| Crystal | Symmetry | System | Functional | Remark | Result |
|---|---|---|---|---|---|
| Cs2Mo3O9(SeO3) | P63 | - | r2SCAN | - | highest lattice vibrational frequency 979 cm-1; highest Γ-point LO phonon wavenumber 979 cm-1; arithmetic mean of the phonon frequencies 360 cm-1; Debye temp. (from avg. phonon frequency) 691 K; width of the largest phonon bandgap 137 cm-1; vibrational zero-point energy 66.9 meV/atom |
| ScNbPt2Sn2 | Pmn21 | - | r2SCAN | - | centre of the most intense infrared absorption band 210 cm-1; absolute infrared intensity of the most intense band 196 km/mol; total infrared intensity 1270 km/mol; highest infrared-active longitudinal optical mode frequency 263 cm-1 |
| orthorhombic Ba6TeS4 | Cmcm, orthorhombic | at 300 K | r²SCAN+rVV10 | - | median vg of heat-carrying phonons along the direction of lowest κ 1.0 km/s; κ-weighted median phonon lifetime for transport along the least conductive direction 20 ps |
| monoclinic Sr2(CN2)Cl2 | C2/m, monoclinic | electron carriers | r²SCAN+SOC | - | thermopower S with 1e+18 carriers/cm³ at 300 K -404 μV K⁻¹; thermopower S with 1e+19 carriers/cm³ at 300 K -214 μV K⁻¹; thermopower S with 1e+20 carriers/cm³ at 300 K -69 μV K⁻¹; thermopower S with 1e+21 carriers/cm³ at 300 K -63 μV K⁻¹ |
| monoclinic Ca2Ag3AsO6 | C2/m, monoclinic | - | r²SCAN+SOC | - | S_undoped(900 K) with DOS scattering -780 μV K⁻¹ |
| orthorhombic Ca2MgBiSb | Cmc21, orthorhombic | - | r²SCAN+SOC | The undoped crystal's own electrons and holes change the coefficient by 10 μV/K or more up to 10¹⁹ per cm³ at 600 K and up to 10¹⁹ at 900 K, and the second set's often at heavier doping and lower temperature too. Those values hang on the gap, and on giving electrons and holes the same relaxation time. r2SCAN usually makes a gap too narrow. HSE06 gives these bands a gap of 0.35 eV | ni(300 K) 4e+16 cm⁻³; ni(600 K) 1.4e+18 cm⁻³; ni(900 K) 6.1e+18 cm⁻³ |
| half-Heusler HfCoSb | F-43m | - | r2SCAN | - | ε∞ 16.3; ionic dielectric constant ε_ion 8.03; index of refraction 4.03; double refraction 0.000; reflectance R (hν < Eg) 0.363; electronic dipole polarizability 10.9 Å³ per formula unit |
| monoclinic Sr2Sb2O2Te3 | C2/m, monoclinic | - | r²SCAN+SOC | The undoped crystal's own electrons and holes change the coefficient by 10 μV/K or more up to 10¹⁹ per cm³ at 600 K and up to 10¹⁹ at 900 K, and the second set's often at heavier doping and lower temperature too. Those values hang on the gap, and on giving electrons and holes the same relaxation time. r2SCAN usually makes a gap too narrow. HSE06 gives these bands a gap of 0.53 eV | ni(300 K) 2.2e+16 cm⁻³; ni(600 K) 1.6e+18 cm⁻³; ni(900 K) 9.5e+18 cm⁻³ |
| Ge3Te2Se | P3m1 | holes | r²SCAN+SOC | The undoped crystal's own electrons and holes change the coefficient by 10 μV/K or more up to 10¹⁸ per cm³ at 600 K and up to 10¹⁹ at 900 K, and the second set's often at heavier doping and lower temperature too. Those values, of which some even have their sign reversed, hang on the gap, and on giving electrons and holes the same relaxation time. r2SCAN usually makes a gap too narrow. HSE06 gives these bands a gap of 0.57 eV | maximum S²σ/τ at 300 K 16 ×10¹⁰ W/(m K² s); maximum S²σ/τ at 600 K 45 ×10¹⁰ W/(m K² s); maximum S²σ/τ at 900 K 78 ×10¹⁰ W/(m K² s) |
| monoclinic Cu2HgSiTe2Se2 | C2, monoclinic | hole transport | r²SCAN+SOC | The undoped crystal's own electrons and holes change the coefficient by 10 μV/K or more up to 10¹⁹ per cm³ at 600 K and up to 10²⁰ at 900 K, and the second set's often at heavier doping and lower temperature too. Those values, of which some even have their sign reversed, hang on the gap, and on giving electrons and holes the same relaxation time. r2SCAN usually makes a gap too narrow. HSE06 gives these bands a gap of 0.76 eV | thermopower S with 1e+18 carriers/cm³ at 600 K -56 μV K⁻¹; thermopower S with 1e+19 carriers/cm³ at 600 K 279 μV K⁻¹; thermopower S with 1e+20 carriers/cm³ at 600 K 178 μV K⁻¹; thermopower S with 1e+21 carriers/cm³ at 600 K 96 μV K⁻¹ |
| trigonal AgNiIrF6 | P-31c, trigonal | - | r²SCAN+U | - | rms thermal displacement of F atoms parallel to c at 298 K 0.151 Å; u_rms,⊥c(F, 298 K) 0.126 Å |
| orthorhombic ScInTe3 | Cmc21, orthorhombic | - | r²SCAN+SOC | The undoped crystal's own electrons and holes change the coefficient by 10 μV/K or more up to 10¹⁸ per cm³ at 600 K and up to 10¹⁹ at 900 K, and the second set's often at heavier doping and lower temperature too. Those values hang on the gap, and on giving electrons and holes the same relaxation time. r2SCAN usually makes a gap too narrow. HSE06 gives these bands a gap of 0.86 eV | ni(300 K) 1.3e+15 cm⁻³; ni(600 K) 4.7e+17 cm⁻³; ni(900 K) 4.6e+18 cm⁻³ |
| orthorhombic ZnBeS2 | Pmc21, orthorhombic | - | r2SCAN | signs depend on the cell's orientation | electronic contribution to the Pockels coefficient r33 -1.10 pm/V; electronic contribution to the Pockels coefficient r23 0.47 pm/V; electronic contribution to the Pockels coefficient r42 0.46 pm/V; electronic contribution to the Pockels coefficient r51 0.30 pm/V; electronic contribution to the Pockels coefficient r13 0.31 pm/V |
| Ag2GeTeS2 | Imm2 | electrons | HSE06+SOC | - | thermopower S with 1e+18 carriers/cm³ at 600 K -460 μV K⁻¹; thermopower S with 1e+19 carriers/cm³ at 600 K -285 μV K⁻¹; thermopower S with 1e+20 carriers/cm³ at 600 K -170 μV K⁻¹; thermopower S with 1e+21 carriers/cm³ at 600 K -49 μV K⁻¹ |
| BaCaGe | Pnma | - | r2SCAN | - | average vibrational frequency of the barium atoms 69 cm-1; average vibrational frequency of the calcium atoms 156 cm-1; average vibrational frequency of the germanium atoms 111 cm-1 |
| t-LaVO4 | - | - | r2SCAN | - | mean on-site force constant Φii of La 191 N/m; mean on-site force constant Φii of V 804 N/m; mean on-site force constant Φii of O 225 N/m |
| Sc2SeO6 | P321 | at 300 K | r2SCAN | - | percentage ratio of third-order to harmonic forces under classical thermal sampling 12; percentage contribution of four-phonon processes to the scattering of heat-carrying phonons 3; tunnelling contribution as a percentage of thermal conductivity 10 |
| monoclinic In3HfF7 | Cm, monoclinic | hole transport | HSE06+SOC | - | thermopower S with 1e+18 carriers/cm³ at 900 K 739 μV K⁻¹; thermopower S with 1e+19 carriers/cm³ at 900 K 540 μV K⁻¹; thermopower S with 1e+20 carriers/cm³ at 900 K 342 μV K⁻¹; thermopower S with 1e+21 carriers/cm³ at 900 K 144 μV K⁻¹ |
| tetragonal VW4Si10 | I4/mmm, tetragonal | - | r2SCAN | - | critical temperature Tc (Coulomb pseudopotential μ* = 0.10) 0.00 K; critical temperature Tc (Coulomb pseudopotential μ* = 0.16) 0.00 K |
| orthorhombic La2HfSe5 | Pnma, orthorhombic | at 300 K | r2SCAN | - | percentage ratio of third-order to harmonic forces under classical thermal sampling 16; percentage contribution of four-phonon processes to the scattering of heat-carrying phonons 9; tunnelling contribution as a percentage of thermal conductivity 19 |
| rhombohedral HfTa(PO4)3 | R3c, rhombohedral | - | r2SCAN | - | max. EO coefficient rij 1.36 pm/V; maximum electro-optic figure of merit n³r 6.61 pm/V; maximum n³r/ε with ε along the applied field 0.75 pm/V |
| orthorhombic NaCaAsO4 | Pnma, orthorhombic | - | r2SCAN | - | vibrational Helmholtz energy A_vib at 50 K 67 meV/atom; vibrational Helmholtz energy A_vib at 100 K 65 meV/atom; vibrational Helmholtz energy A_vib at 200 K 56 meV/atom; vibrational Helmholtz energy A_vib at 298 K 38 meV/atom; vibrational Helmholtz energy A_vib at 600 K -51 meV/atom; vibrational Helmholtz energy A_vib at 1000 K -225 meV/atom |
| cubic Ca6Sn2NF | Fm-3m, cubic | at 600 K | r2SCAN | - | 50% thermal conductivity accumulation frequency at 100 nm grain size 67 cm-1; 90% thermal conductivity accumulation frequency at 100 nm grain size 150 cm-1 |
| rhombohedral MgMnTi2O6 | R3, rhombohedral | at 600 K | r²SCAN+U | - | κph ∥ a 4.5 W/(m·K); κph ∥ b 4.5 W/(m·K); lattice thermal conductivity along the c axis 3.8 W/(m·K) |